ordered ZnSe0.25S0.75 in P-43m, carbon in an interstitial position (C_i), an ordered alloy
functional: DD-RSH-CAM
remark: a lower state may be missing; this method missed its lab check
(1+/0) donor level above the valence band: 1.55 eV
(1+/0) donor level below the conduction band: 2.16 eV
(0/1-) acceptor level above the valence band: 2.83 eV
(0/1-) acceptor level below the conduction band: 0.88 eV

ordered Mg0.125Zn0.875Se in F-43m, ruthenium atom occupying a zinc lattice site (Ru_Zn), an ordered alloy, on the 4b site with 4 Se neighbours at a mean 2.47 Å
functional: DD-RSH-CAM
remark: less sure for a partly filled d or f shell; a charge may not be stable
(2+/1+) double donor level above the valence band: 0.53 eV
(2+/1+) double donor level below the conduction band: 2.67 eV
(1+/0) donor level above the valence band: 0.65 eV
(1+/0) donor level below the conduction band: 2.55 eV